Simulation summary

Q: What does r2SCAN+rVV10 give for an Al2Pd4Mg3(11-20) slab (P-3m1, No. 164) (t_film = 8.7 Å) (remark: doubtful: it includes the strain energy of another functional's geometry)?
A: The surface energy is 1.44 J/m².

Q: What does r²SCAN give for a Nb2Fe2O7(010) slab (C2/m, No. 12) (t_film = 12.1 Å)?
A: The surface energy is 0.51 J/m².

Q: What does SevenNet-l3i5 (machine-learned potential) give for a Ni3Co2(110) slab (I4/mmm, No. 139) (t_film = 5.2 Å)?
A: The surface energy is 2.37 J/m².

Q: What does r2SCAN+rVV10 give for a CoZrSi(010) slab (Pnma, No. 62) (t_film = 3.8 Å)?
A: The surface energy is 2.70 J/m².

Q: What does HSE give for a ZnSb2(001) slab (P4_32_12, No. 96) (t_film = 10.5 Å)?
A: The surface energy is 0.27 J/m².

Q: What does HISS+SOC give for a PtTe(101) slab (P4_2/mmc, No. 131) (t_film = 10.2 Å) (remark: doubtful: it includes the strain energy of another functional's geometry)?
A: The surface energy is 0.68 J/m².

Task: estimate the GGA-PBEsol result for an AlPt3Mg2(010) slab (Cmmm, No. 65) (t_film = 12.3 Å).
Answer: surface energy 1.79 J/m²

Task: estimate the GGA-PBEsol result for an InPtMg2Sr(100) slab (I4mm, No. 107) (t_film = 10.9 Å).
Answer: surface energy 0.85 J/m²

Q: What does r²SCAN give for the (001) surface of PdAu2In6 (Immm) (6.9 Å film)?
A: The surface energy is 0.70 J/m².

Task: estimate the BEEF-vdW result for a Zn2CuP2O8(001) slab (P-1, No. 2) (t_film = 12.3 Å) (remark: doubtful: it includes the strain energy of another functional's geometry).
Answer: surface energy 0.32 J/m²

Task: estimate the GGA-PBEsol result for a ZnIrMnTi(110) slab (F-43m, No. 216) (t_film = 4.2 Å) (remark: doubtful).
Answer: surface energy 2.01 J/m²

Q: What does HSE give for the (100) surface of RbAgH2Br4 (I222) (9.2 Å film)?
A: The surface energy is 0.18 J/m².

Q: What does MS0 give for an Au4Pd3(010) slab (Immm, No. 71) (t_film = 3.9 Å) (remark: doubtful: it includes the strain energy of another functional's geometry)?
A: The surface energy is 1.54 J/m².

Q: What does PET-MAD-S 1.6 (machine-learned potential) give for a Hf2Mg3(11-20) slab (R-3m, No. 166) (t_film = 6.3 Å)?
A: The surface energy is 1.37 J/m².

Q: What does r²SCAN give for a PdRuGeSi(010) slab (Pmn2_1, No. 31) (t_film = 11.3 Å)?
A: The surface energy is 2.09 J/m².

Q: What does PET-OMat-S (machine-learned potential) give for a Nb4N5(110) slab (I4/m, No. 87) (t_film = 19.3 Å)?
A: The surface energy is 1.95 J/m².